DFT results

| crystal | space group | system | theory | remark | result |
|---|---|---|---|---|---|
| YPt5Al2 | I4/mmm | (100) surface, 6.1 Å thin film | MACE-MPA-0 (machine-learned potential) | - | surface energy 1.50 J/m2 |
| Sc3PtC | Imma | neutral Pt monovacancy (V_Pt), relative to the pure elements, supercell of 30 atoms | DFT (r2SCAN) | - | formation energy 3.23 eV |
| Hf4MoWSi4 | P4/m | - | PET-OMat-S (machine-learned potential) | - | volume 16.7 Å³/atom |
| TiNb | P4/nmm | (001) surface, 12.9 Å thin film | DFT (r2SCAN) | - | work function 3.34 eV |
| GaAlAsSb | Pmc2_1 | (010) surface, 7.2 Å thin film | WC | - | calculated smallest direct gap 0.536 eV |
| Ba4Zn3 | R-3m | neutral Ba monovacancy (V_Ba) (7-fold site), 28-atom host supercell, Zn-rich regime | DFT (PBEsol) | - | formation energy 1.42 eV |
| Y2RuAgC | P4/mmm | Zr substituting for Y, 1 in 12 | DFT (r2SCAN) | - | density of states within about 0.4 eV of the Fermi level 0.421 states/eV per atom |
| Au2GaSn2 | Cmc2_1 | - | r2SCAN+rVV10 | - | density of states within about 0.2 eV of the Fermi level 0.243 states/eV per atom |
| MoGeO4 | I41md | - | DFT (r2SCAN) | - | volume 10.4 Å³/atom |
| Ti4Ir3 | P-1 | (010) surface, 11.5 Å thin film | hybrid DFT (HSE06) | doubtful: it includes the strain energy of another functional's geometry | surface energy 2.12 J/m2 |
| AgCoCl3 | - | neutral Co monovacancy (V_Co) in a sheet, 20-atom host supercell | HSEsol | not the ground state; doubtful | electron affinity 7.14 eV |
| Cu2Sb2Se5 | C2/m | 2D sheet, 1L | vdW-DF2 | - | density of states within about 0.2 eV of the Fermi level 0.689 states/eV per atom |